DFT results

With HSE06 with spin-orbit coupling, we obtain for SrSnAs2 (space group I4/mcm) a difference between the minimum direct gap and the fundamental gap (HSE06+SOC) of 0.67 eV.
With HSE06 with spin-orbit coupling, we obtain for orthorhombic CsPbBr3 a difference between the minimum direct gap and the fundamental gap (HSE06+SOC) of 0.00 eV.